Calculated properties

Task: estimate the PBEsol result for the (11-20) surface of beta-sodium disulfide [P6_3/mmc] (4.5 Å thick).
Answer: mean distance to the nearest neighbour 2.422 Å, distance between the film's outermost nuclei 2.450 Å and shortest distance between two atoms 2.153 Å

Q: What does rev-vdW-DF2 give for a 2D form of MnSnCl6 [R3] (N = 2 layers)?
A: The mean distance to the nearest neighbour is 2.480 Å, the height between the outermost atoms is 8.733 Å and the mean spacing of the layers is 5.889 Å.

Q: What does PBE give for the (0001) surface of AuAg3 [P6_3/mmc] (4.8 Å thick)?
A: The mean distance to the nearest neighbour is 2.928 Å, the distance between the film's outermost nuclei is 2.458 Å and the shortest distance between two atoms is 2.927 Å.

Q: What does PBE give for a 2D form of Mo3Se2S4?
A: The mean distance to the nearest neighbour is 2.440 Å, the height between the outermost atoms is 3.456 Å, the lattice constant a is 5.586 Å, the mean distance from Se to its 3 nearest neighbours is 2.547 Å and the mean distance from S to its 3 nearest neighbours is 2.410 Å.

Q: What does PBEsol give for the (111) surface of IrSn2 [Fm-3m] (3.7 Å film)?
A: The mean distance to the nearest neighbour is 2.724 Å, the distance between the film's outermost nuclei is 1.681 Å and the shortest distance between two atoms is 2.724 Å.

Task: estimate the PBE result for the (010) surface of ordered GeS0.5Te0.5 [Cm] (6.1 Å thick).
Answer: mean distance to the nearest neighbour 2.508 Å, distance between the film's outermost nuclei 4.200 Å and shortest distance between two atoms 2.213 Å

Q: What does PBEsol give for the (111) surface of antifluorite Mg2Sn [Fm-3m] (3.9 Å film)?
A: The mean distance to the nearest neighbour is 2.860 Å, the distance between the film's outermost nuclei is 1.552 Å and the shortest distance between two atoms is 2.860 Å.

Q: What does LDA give for the (10-10) surface of rubidium iron molybdate [P-3m1] (9.7 Å thick)?
A: The mean distance to the nearest neighbour is 1.805 Å, the distance between the film's outermost nuclei is 7.656 Å and the shortest distance between two atoms is 1.645 Å.

Q: What does PBEsol give for the (10-10) surface of 1T-nickel ditelluride (9.9 Å thick)?
A: The mean distance to the nearest neighbour is 2.501 Å, the distance between the film's outermost nuclei is 8.625 Å and the shortest distance between two atoms is 2.497 Å.

Task: estimate the PBE result for the (101) surface of Pb4SiGe [P4/mmm] (16.6 Å film).
Answer: mean distance to the nearest neighbour 3.043 Å, distance between the film's outermost nuclei 14.26 Å and shortest distance between two atoms 2.974 Å

Task: estimate the PBE result for the (100) surface of WTaSi4 [Cmmm] (9.2 Å thick).
Answer: mean distance to the nearest neighbour 2.592 Å, distance between the film's outermost nuclei 7.091 Å and shortest distance between two atoms 2.508 Å

Q: What does PBE give for the (001) surface of ZrGeO4 [I41/a] (5.3 Å film)?
A: The mean distance to the nearest neighbour is 1.857 Å, the distance between the film's outermost nuclei is 4.422 Å and the shortest distance between two atoms is 1.812 Å.

Q: What does PBEsol give for the (001) surface of rock-salt scandium mononitride [Fm-3m] (8.9 Å thick)?
A: The mean distance to the nearest neighbour is 2.171 Å, the distance between the film's outermost nuclei is 6.596 Å and the shortest distance between two atoms is 2.161 Å.

Q: What does PBE+D3(BJ) give for a sheet of HfSSe [Cm] (2 layers)?
A: The mean distance to the nearest neighbour is 2.573 Å, the height between the outermost atoms is 9.248 Å and the mean spacing of the layers is 5.993 Å.

Task: estimate the PBEsol result for the (010) surface of VCoCu [Imm2] (10.5 Å thick).
Answer: mean distance to the nearest neighbour 2.434 Å, distance between the film's outermost nuclei 8.954 Å and shortest distance between two atoms 2.375 Å

Q: What does PBE+D3(BJ) give for a 2D form of 4Ha-niobium diselenide (1L nanosheet)?
A: The mean distance to the nearest neighbour is 2.599 Å, the height between the outermost atoms is 3.367 Å and the lattice constant a is 3.429 Å.

Task: estimate the PBEsol result for the (001) surface of niobium disulphide [I4_1/amd] (9.5 Å thick).
Answer: mean distance to the nearest neighbour 2.386 Å, distance between the film's outermost nuclei 7.486 Å and shortest distance between two atoms 2.315 Å

Task: estimate the PBE result for a (110) film of ZnO (about 10 Å thick, with Cd for the outermost Zn).
Answer: mean distance to the nearest neighbour 2.013 Å, height between the outermost atoms 8.616 Å and distance from a replaced site to the nearest atom of the rest of the film 2.132 Å

Task: estimate the PBEsol result for the (010) surface of PtNiCu2 [Cm] (7.9 Å thick).
Answer: mean distance to the nearest neighbour 2.470 Å, distance between the film's outermost nuclei 6.507 Å and shortest distance between two atoms 2.408 Å

Task: estimate the PBE result for the (001) surface of B27 titanium monosilicide (12.5 Å thick).
Answer: mean distance to the nearest neighbour 2.470 Å, distance between the film's outermost nuclei 11.69 Å and shortest distance between two atoms 2.383 Å

Q: What does PBE give for the (110) surface of Fe4Co [I4/m] (9.0 Å film)?
A: The mean distance to the nearest neighbour is 2.433 Å, the distance between the film's outermost nuclei is 7.933 Å and the shortest distance between two atoms is 2.383 Å.

Task: estimate the PBEsol result for the (11-20) surface of WC-type tantalum monocarbide [P-6m2] (9.1 Å thick).
Answer: mean distance to the nearest neighbour 2.158 Å, distance between the film's outermost nuclei 7.325 Å and shortest distance between two atoms 2.031 Å

Task: estimate the PBEsol result for the (110) surface of face-centered cubic cesium (10.7 Å thick).
Answer: mean distance to the nearest neighbour 5.277 Å, distance between the film's outermost nuclei 7.916 Å and shortest distance between two atoms 5.277 Å

Q: What does PBEsol give for the (11-20) surface of ordered Mg0.75Zn0.25S [P-6m2] (8.4 Å thick)?
A: The mean distance to the nearest neighbour is 2.380 Å, the distance between the film's outermost nuclei is 6.676 Å and the shortest distance between two atoms is 2.264 Å.

Q: What does PBE give for the (110) surface of TiCo2Be [Fm-3m] (5.9 Å thick)?
A: The mean distance to the nearest neighbour is 2.354 Å, the distance between the film's outermost nuclei is 4.075 Å and the shortest distance between two atoms is 2.303 Å.

Task: estimate the LDA result for the (100) surface of NaAlSi [P4/nmm] (4.1 Å film).
Answer: mean distance to the nearest neighbour 2.563 Å, distance between the film's outermost nuclei 2.210 Å and shortest distance between two atoms 2.420 Å

Task: estimate the PBE result for the (11-20) surface of GaTaC2 [R3m] (6.9 Å thick).
Answer: mean distance to the nearest neighbour 1.997 Å, distance between the film's outermost nuclei 5.324 Å and shortest distance between two atoms 1.941 Å

Task: estimate the PBE result for the (100) surface of tetragonal LaOCl [P4/nmm] (10.3 Å film).
Answer: mean distance to the nearest neighbour 2.584 Å, distance between the film's outermost nuclei 8.323 Å and shortest distance between two atoms 2.273 Å

Task: estimate the PBEsol result for a (001) film of Sr2VO4 (about 13 Å thick, with Ba for the outermost Sr).
Answer: mean distance to the nearest neighbour 2.112 Å, height between the outermost atoms 10.27 Å and distance from a replaced site to the nearest atom of the rest of the film 2.671 Å

Q: What does PBE give for the (100) surface of ScB2N3 [C2/m] (5.3 Å film)?
A: The mean distance to the nearest neighbour is 1.590 Å, the distance between the film's outermost nuclei is 3.337 Å and the shortest distance between two atoms is 1.443 Å.

Task: estimate the PBEsol result for the (100) surface of Ni2GaSb [Pmn2_1] (5.5 Å thick).
Answer: mean distance to the nearest neighbour 2.399 Å, distance between the film's outermost nuclei 4.037 Å and shortest distance between two atoms 2.358 Å

Task: estimate the PBE result for the (110) surface of β-LiAl [Fd-3m] (11.2 Å film).
Answer: mean distance to the nearest neighbour 2.726 Å, distance between the film's outermost nuclei 9.367 Å and shortest distance between two atoms 2.666 Å